Relaxed structures from a DFT study of O on As's site next to interstitial H in GaAs (F-43m)

They can include metastable forms, forms that only their symmetry keeps from distorting, and reference structures, such as a clean host or a free molecule. Many lattices were held, and may come from another functional. Learned potentials proposed many of the starting structures, and made any amorphous part.

A supercell with the defect (31 As, 32 Ga, 1 H and 1 O atoms, charge +2), relaxed in r2SCAN:
65
Lattice="0 0 -11.3358 11.3362 0 0 0 -11.3362 0" pbc="T T T"
Ga 5.701 -11.305 -11.301
Ga 8.473 -8.439 -11.315
Ga 0.039 -5.658 -11.329
Ga 5.654 -5.654 -11.324
Ga 10.966 -11.02 -11.033
As 1.448 -4.158 -10.006
As 1.451 -9.919 -9.908
As 7.104 -9.891 -9.892
As 4.249 -7.084 -9.92
As 9.94 -7.06 -9.919
As 7.086 -4.251 -9.92
As 9.87 -1.455 -9.87
As 4.288 -1.393 -9.906
Ga 5.663 -8.487 -8.491
Ga 11.324 -8.476 -8.478
Ga 8.506 -5.662 -8.507
Ga 2.84 -5.634 -8.542
Ga 0.043 -2.832 -8.501
Ga 5.678 -2.847 -8.495
Ga 2.846 -0.028 -8.474
Ga 8.473 -11.312 -8.445
As 4.248 -9.921 -7.085
As 9.936 -9.915 -7.063
As 1.451 -7.093 -7.088
As 7.095 -7.083 -7.093
As 4.257 -4.261 -7.094
As 9.941 -4.25 -7.109
As 1.42 -1.417 -7.07
As 7.063 -1.417 -7.065
Ga 0.032 -11.32 -5.658
Ga 5.647 -11.328 -5.655
Ga 8.498 -8.497 -5.673
Ga 5.67 -5.684 -5.684
Ga 11.324 -5.701 -5.702
Ga 8.502 -2.851 -5.702
Ga 2.844 -2.842 -5.697
Ga 2.836 -8.551 -5.63
As 7.073 -9.909 -4.261
As 4.25 -7.094 -4.261
As 9.934 -7.106 -4.255
As 1.451 -4.288 -4.279
As 7.114 -4.278 -4.279
As 4.271 -1.478 -4.251
As 9.889 -1.369 -4.272
As 1.452 -10.013 -4.152
Ga 11.076 -3.09 -3.101
Ga 8.5 -5.698 -2.852
Ga 5.718 -2.869 -2.864
Ga 0.033 -8.503 -2.845
Ga 5.664 -8.495 -2.845
Ga 2.842 -5.701 -2.83
Ga 2.959 -0.102 -2.753
Ga 8.439 -0.006 -2.828
As 9.857 -9.867 -1.465
As 4.272 -4.256 -1.471
As 4.282 -9.913 -1.385
As 1.416 -7.086 -1.417
As 7.06 -7.064 -1.422
As 9.9 -4.269 -1.377
As 7.054 -1.413 -1.415
O 2.16 -1.345 -1.317
H 1.877 -0.687 -0.66
Ga 2.965 -2.768 -0.083
Ga 2.844 -8.479 -0.019
Ga 8.454 -2.817 -0.016

A supercell with the defect (31 As, 32 Ga, 1 H and 1 O atoms, charge +2), relaxed in HSE06:
65
Lattice="0 0 -11.3358 11.3362 0 0 0 -11.3362 0" pbc="T T T"
Ga 5.702 -11.305 -11.298
Ga 8.471 -8.439 -11.317
Ga 0.04 -5.66 -11.329
Ga 5.656 -5.656 -11.324
Ga 10.954 -11.007 -11.02
As 1.45 -4.157 -10.01
As 1.452 -9.915 -9.905
As 7.106 -9.891 -9.891
As 4.249 -7.084 -9.92
As 9.939 -7.061 -9.92
As 7.086 -4.252 -9.919
As 9.866 -1.456 -9.867
As 4.285 -1.392 -9.907
Ga 5.664 -8.488 -8.49
Ga 11.325 -8.474 -8.476
Ga 8.505 -5.664 -8.505
Ga 2.838 -5.633 -8.544
Ga 0.043 -2.835 -8.503
Ga 5.675 -2.848 -8.497
Ga 2.846 -0.028 -8.472
Ga 8.471 -11.315 -8.443
As 4.247 -9.92 -7.085
As 9.936 -9.917 -7.063
As 1.452 -7.093 -7.089
As 7.094 -7.083 -7.089
As 4.255 -4.261 -7.095
As 9.941 -4.251 -7.11
As 1.418 -1.419 -7.072
As 7.059 -1.418 -7.067
Ga 0.034 -11.321 -5.658
Ga 5.648 -11.329 -5.656
Ga 8.5 -8.499 -5.671
Ga 5.669 -5.681 -5.682
Ga 11.327 -5.702 -5.704
Ga 2.843 -2.84 -5.697
Ga 8.501 -2.849 -5.705
Ga 2.836 -8.55 -5.629
As 7.074 -9.91 -4.261
As 4.25 -7.093 -4.261
As 9.935 -7.106 -4.254
As 1.451 -4.288 -4.281
As 7.117 -4.278 -4.279
As 4.272 -1.477 -4.252
As 9.886 -1.368 -4.275
As 1.455 -10.014 -4.152
Ga 11.064 -3.1 -3.112
Ga 8.5 -5.7 -2.85
Ga 5.718 -2.871 -2.866
Ga 0.036 -8.503 -2.845
Ga 5.665 -8.497 -2.844
Ga 2.841 -5.701 -2.83
Ga 2.964 -0.101 -2.753
Ga 8.439 -0.007 -2.827
As 9.855 -9.864 -1.467
As 4.274 -4.258 -1.472
As 4.283 -9.912 -1.383
As 1.416 -7.086 -1.417
As 7.058 -7.064 -1.423
As 9.898 -4.271 -1.376
As 7.052 -1.413 -1.416
O 2.171 -1.339 -1.316
H 1.894 -0.684 -0.659
Ga 2.968 -2.767 -0.089
Ga 2.844 -8.478 -0.018
Ga 8.452 -2.817 -0.015

A supercell with the defect (31 As, 32 Ga, 1 H and 1 O atoms, charge +2), relaxed in PBEsol:
65
Lattice="0 0 -11.3358 11.3362 0 0 0 -11.3362 0" pbc="T T T"
Ga 5.705 -11.302 -11.295
Ga 8.474 -8.439 -11.318
Ga 0.043 -5.66 -11.328
Ga 5.653 -5.655 -11.324
Ga 10.96 -11.021 -11.041
As 1.454 -4.155 -10.012
As 1.455 -9.928 -9.913
As 7.11 -9.889 -9.889
As 4.249 -7.084 -9.92
As 9.941 -7.061 -9.921
As 7.085 -4.254 -9.92
As 9.865 -1.459 -9.867
As 4.293 -1.393 -9.902
Ga 5.664 -8.488 -8.491
Ga 11.325 -8.485 -8.486
Ga 8.505 -5.666 -8.507
Ga 2.837 -5.633 -8.546
Ga 5.679 -2.85 -8.493
Ga 0.045 -2.836 -8.505
Ga 2.847 -0.033 -8.471
Ga 8.474 -11.316 -8.444
As 4.246 -9.919 -7.086
As 9.936 -9.918 -7.064
As 1.453 -7.099 -7.095
As 7.094 -7.083 -7.091
As 4.255 -4.262 -7.095
As 9.94 -4.252 -7.113
As 1.416 -1.42 -7.071
As 7.058 -1.416 -7.064
Ga 0.036 -11.318 -5.657
Ga 5.639 -11.331 -5.654
Ga 8.498 -8.501 -5.675
Ga 5.67 -5.68 -5.683
Ga 11.322 -5.709 -5.71
Ga 8.504 -2.85 -5.706
Ga 2.84 -2.845 -5.698
Ga 2.835 -8.551 -5.627
As 7.068 -9.907 -4.266
As 4.249 -7.09 -4.263
As 9.932 -7.11 -4.258
As 1.448 -4.297 -4.286
As 7.118 -4.279 -4.28
As 9.882 -1.362 -4.279
As 4.266 -1.482 -4.249
As 1.46 -10.016 -4.149
Ga 11.06 -3.098 -3.114
Ga 8.504 -5.699 -2.852
Ga 5.72 -2.871 -2.866
Ga 0.036 -8.504 -2.849
Ga 5.664 -8.493 -2.847
Ga 2.838 -5.702 -2.83
Ga 8.432 -0.005 -2.831
Ga 2.962 -0.105 -2.737
As 9.85 -9.861 -1.475
As 4.271 -4.256 -1.474
As 4.29 -9.907 -1.382
As 1.415 -7.088 -1.417
As 7.058 -7.062 -1.425
As 9.897 -4.274 -1.373
As 7.049 -1.412 -1.416
O 2.162 -1.319 -1.287
H 1.912 -0.645 -0.61
Ga 2.968 -2.758 -0.089
Ga 2.844 -8.48 -0.018
Ga 8.451 -2.818 -0.016

A supercell with the defect (31 As, 32 Ga, 1 H and 1 O atoms, charge +2), relaxed in RPBE:
65
Lattice="0 0 -11.3358 11.3362 0 0 0 -11.3362 0" pbc="T T T"
Ga 5.704 -11.303 -11.293
Ga 8.479 -8.441 -11.321
Ga 0.044 -5.664 -11.32
Ga 5.654 -5.655 -11.323
Ga 10.965 -11.027 -11.05
As 1.454 -4.164 -10
As 1.459 -9.929 -9.915
As 7.114 -9.891 -9.89
As 4.25 -7.087 -9.92
As 9.942 -7.065 -9.917
As 7.088 -4.253 -9.92
As 9.873 -1.464 -9.869
As 4.278 -1.394 -9.914
Ga 5.669 -8.487 -8.491
Ga 11.335 -8.484 -8.487
Ga 8.509 -5.662 -8.504
Ga 2.842 -5.637 -8.54
Ga 0.05 -2.835 -8.501
Ga 5.677 -2.847 -8.5
Ga 2.845 -0.032 -8.473
Ga 8.479 -11.319 -8.445
As 4.248 -9.919 -7.089
As 9.939 -9.914 -7.067
As 1.455 -7.093 -7.087
As 7.098 -7.079 -7.089
As 4.263 -4.263 -7.094
As 9.946 -4.247 -7.108
As 1.418 -1.417 -7.066
As 7.062 -1.418 -7.062
Ga 0.035 -11.311 -5.659
Ga 5.643 -11.327 -5.655
Ga 8.504 -8.495 -5.673
Ga 5.679 -5.675 -5.677
Ga 11.331 -5.692 -5.698
Ga 2.849 -2.843 -5.699
Ga 8.519 -2.842 -5.695
Ga 2.839 -8.548 -5.629
As 7.072 -9.905 -4.266
As 4.256 -7.092 -4.262
As 9.939 -7.101 -4.256
As 1.461 -4.282 -4.273
As 7.129 -4.273 -4.274
As 9.901 -1.355 -4.262
As 1.459 -10.008 -4.155
As 4.27 -1.479 -4.249
Ga 11.12 -3.047 -3.061
Ga 0.041 -8.497 -2.851
Ga 5.723 -2.869 -2.864
Ga 5.662 -8.501 -2.842
Ga 2.845 -5.704 -2.83
Ga 8.518 -5.689 -2.842
Ga 2.937 -0.108 -2.755
Ga 8.433 -0.004 -2.831
As 9.857 -9.862 -1.483
As 4.272 -4.257 -1.472
As 4.277 -9.925 -1.385
As 1.418 -7.086 -1.415
As 7.061 -7.061 -1.425
As 9.916 -4.261 -1.365
As 7.051 -1.411 -1.413
O 2.046 -1.376 -1.343
H 1.769 -0.712 -0.679
Ga 2.943 -2.773 -0.09
Ga 2.846 -8.483 -0.02
Ga 8.455 -2.817 -0.016
